Simulation summary

formula	space group	method	remark	energy of mixing from HfSSe and HfSTe in the P3m1 structure [meV/atom]
trigonal Hf3S3Te2Se	P31m	optB88-vdW	doubtful: it includes the strain energy of another functional's geometry	1.736